Al12PtNi in P-1 by PBEsol => DOS within ~0.4 eV of EF 0.362 states/eV per atom
W3TaSe8 in Pmm2, under biaxial strain of +1.6% in the (010) plane, other dimensions fixed by GFN1-xTB (tight binding) => DOS within ~0.4 eV of EF 0.443 states/eV per atom